Crystal; Space group; System; Theory; Remark; Result; experiment
ordered La3Sn0.5Ge0.5; P4/mmm, No. 123; neutral Ge vacancy, 32-atom cell, from the pure elements; optB88-vdW; doubtful: it includes the strain energy of another functional's geometry; formation energy E_f 3.54 eV; -
HgGaTeI; P3m1; -; PET-OMat-S+D3(BJ) (machine-learned potential); -; cell volume per atom 32.9 Å^3/atom; -
MgBa; P4/mmm, No. 123; -; rev-vdW-DF2; -; "electronic DOS in a window of about ±0.2 eV centered on the Fermi energy 0.861 states/eV per atom; mean magnitude of the group velocity on the Fermi surface 5.005 10⁵ m/s"; -
Ir2Si; Pnma; (010) surface, 8.0 Å film; r2SCAN+SOC; doubtful: it includes the strain energy of another functional's geometry; surface formation energy 2.38 J/m^2; -
AlZn2AgLa4; R-3m, No. 166; (10-10) surface plane, 6.1 Å film; r2SCAN meta-GGA; -; electron work function 3.02 eV; -
MnMg2Se3; Imm2, No. 44; (100) surface plane, 8.4 Å film; r2SCAN meta-GGA; not the ground state; E_vac − E_CBM 3.55 eV; -
modified spinel Mg2SiO4; -; Zn substituting for Si, 1 in 4; HSE06 hybrid DFT; -; "calculated largest eigenvalue gap in the neighborhood of the Fermi level 4.047 eV; calculated energy gap between occupied and unoccupied states 1.633 eV; net μ_spin per cell 2 Bohr magnetons; largest local magnetic moment (spin contribution) 0.543 Bohr magnetons"; undoped Mg2SiO4 (forsterite, Pnma): optical gap = 7.5 eV (single crystal, onset of absorption, possibly excitonic, band gap may be higher, optical transmission)
LaGe3; R-3m, No. 166; -; r2SCAN meta-GGA; -; formation enthalpy -0.48 eV/atom; -
USiSe; I4/mmm, No. 139; Bi substituting for Se, 25% Bi; GGA-PBEsol; -; "electronic DOS in a window of about ±0.4 eV centered on the Fermi energy 1.782 states/eV per atom; spin polarisation in the vicinity of the Fermi level 60.40 %; net μ_spin per cell 5.73 Bohr magnetons; largest local magnetic moment (spin contribution) 1.519 Bohr magnetons"; -
IrCoGe2; Fm-3m; (110) surface, 4.2 Å film; optB86b-vdW+SOC; -; electron work function 5.12 eV; -
Ti7WSn2C4P2; Cm; close pair; GGA-PBEsol; -; "electronic DOS in a window of about ±0.4 eV centered on the Fermi energy 0.381 states/eV per atom; energy change ΔE on forming the pair from isolated defects -0.135 eV"; -
Al4Pt2Mn; R-3m, No. 166; -; BEEF-vdW; -; calculated energy band gap 0.00 eV; -
LaHCl2; P63/mmc, No. 194; -; r2SCAN+D3(BJ); -; "lattice parameter a 4.035 Å; unit cell dimension c 12.90 Å"; -
InB4N4P; R3m, No. 160; neutral P vacancy, 40-atom cell; TASK; -; electronic DOS in a window of about ±0.4 eV centered on the Fermi energy 0.087 states/eV per atom; -
InCuS2; R3m, No. 160; Cl substituting for S (next to 1 Cu and 3 In), 1 in 14; DFT-LDA; -; calculated energy gap between occupied and unoccupied states 0.000 eV; -
InZn3Au4; P4/mmm, No. 123; neutral Zn vacancy (site 1 of 3), 32-atom cell, from the pure elements; r2SCAN meta-GGA; -; formation energy E_f 0.32 eV; -
Ti3Fe8Al; P3m1; neutral Fe vacancy (site 1 of 4), 36-atom cell, from the pure elements; rMS-RPBEl; doubtful: it includes the strain energy of another functional's geometry; formation energy E_f 2.11 eV; -
BeCu2SnS4; C2; -; r2SCAN meta-GGA; -; cell volume per atom 18.4 Å^3/atom; -
ZnSb2; P43212, No. 96; -; HSE06 hybrid DFT; -; cell volume per atom 31.5 Å^3/atom; -
GaMnGe; P4/nmm, No. 129; Re substituting for Ga, 1 in 8; r2SCAN meta-GGA; -; "lattice parameter a 4.032 Å; unit cell dimension c 5.854 Å; ⟨d⟩ from the doped site to its 9 NNs 2.641 Å; ΔV/V (per-atom volumes) -0.514 %"; -
AuGaTe2; I-42d; -; GGA-PBEsol; -; cell volume per atom 29.5 Å^3/atom; -
Sn2CaBaO6; Pmn21, No. 31; neutral Sn vacancy, 40-atom cell, from the pure elements; optB88-vdW; doubtful: it includes the strain energy of another functional's geometry; formation energy E_f 9.63 eV; -
AgHg2BSe4; I-4; (100) surface, 14.4 Å film; HSE12; -; calculated energy band gap 1.12 eV; -
Pd2TiO6; P-31m, No. 162; -; HSE06 hybrid DFT; -; cell volume per atom 10.2 Å^3/atom; -